Simulation summary

We ran r²SCAN on CoMn2Zn [#1] and found that its ΔHf is -0.05 eV/atom.